Simulation summary

We ran rev-vdW-DF2 on the reaction TiCp(NH)Cl2* → TiCpCl2* + NH* on N/Ti-terminated TiN(100) (remark: a lower path, on which other bonds change too, may exist; a much lower path may exist) and found that its dTS(Ti-N), breaking bond is 2.44 Å, its absolute value of the transition-state imaginary frequency, frozen slab is 255 cm^-1, its net charge on the adsorbate at the saddle point (Bader partitioning) is -0.78 e and its ΔE_ZPE‡ for the forward reaction is 0.00 eV.
When the reaction Ti(N(CH3)2)2* + H* → Ti(N(CH3)2)* + HN(CH3)2* on Al-terminated Al3Ti(110) is calculated with rev-vdW-DF2 (remark: the saddle is only one stage's, and another may be higher; DFT didn't follow the whole path), the dTS(Ti-N), breaking bond is 2.96 Å, the N–H distance in the transition state, forming bond is 1.03 Å, the absolute value of the transition-state imaginary frequency, frozen slab is 107 cm^-1, the net charge on the adsorbate at the saddle point (Bader partitioning) is 0.40 e and the ΔE_ZPE‡ for the forward reaction is 0.13 eV.